DFT results

* (NO)(PF6) (space group P21): the Bethe-Salpeter equation for an X-ray absorption spectrum (on r2SCAN's bands) BSE-calculated cross-section σ at the first peak of the oxygen K-edge NEXAFS spectrum 10.22 Mb